Computed values

PtNiSi (platinum nickel silicide) (F-43m); revPBE; DOS within ~0.2 eV of EF: 0.635 states/eV per atom; ⟨vF⟩: 6.437 10⁵ m/s